DFT results

Within HSE, Ni₂Se₆Te in P-31m, No. 162 is found to have a computed band-gap energy of 0.00 eV.
MnZnMo2O8 in P2 (1 + 1 superlattice) was studied in AK13, where its net magnetization equals 0.42 μB per atom.
Within GGA-PBEsol, La2CoNiCu2Si4 in P21/m (2 + 2 superlattice) is found to have a mean atomic volume of 16.1 Å^3/atom.
Within HISS+SOC, Ta4ReWMn2 in Pmm2 is found to have a density of states N(E) averaged over approximately EF ± 0.4 eV of 0.322 states/eV per atom.
Cu₃Pt in Pm-3m, No. 221 was studied in MACE-MPA-0 (machine-learned potential), where its mean atomic volume equals 13.0 Å^3/atom.
Within vdW-DF-C09, zinc-blende SiGe in F-43m is found to have an incompressibility of 77 GPa.
Within HSE, Fe3Al in Fm-3m is found to have a computed band-gap energy of 0.00 eV. As measured, it has a band gap of 0 eV (metallic, no gap).
Within PET-OMat-S (machine-learned potential), Cr₆GeSn in P-6m2, No. 187 (superlattice period 1 + 1) is found to have an E_form of 0.19 eV atom⁻¹.
As₂CCs₂ in C2/m, No. 12 was studied in r²SCAN (remark: doubtful), where its electron effective mass m* equals 1.20 m_e.
AgAuMg₂Y₄ in P4/mmm, No. 123 (superlattice period 1 + 1) was studied in r²SCAN, where its mean atomic volume equals 25.1 Å^3/atom.
Within GGA-PBEsol, CoNb₂ in I4/mcm, No. 140 is found to have a mean atomic volume of 15.1 Å^3/atom.
Fe₂NbPt in P4/mmm, No. 123 was studied in WC, where its computed band-gap energy equals 0.00 eV.
NaO₃Ta in R3c, No. 161 was studied in SCAN (remark: doubtful), where its harmonic mean of the directional hole effective masses equals 4.464 m_e.
AlGe₂Ni₂Si in P1, No. 1 was studied in PET-OMat-S (machine-learned potential), where its E_form equals -0.34 eV atom⁻¹.
Within PET-OMat-S (machine-learned potential), AlGaNi₂Pd₂Pt₂ in Pmmm, No. 47 (superlattice period 1 + 1) is found to have an incompressibility of 183 GPa.
Within GGA-PBEsol, O1-LiS₂Ti is found to have a computed band-gap energy of 0.00 eV.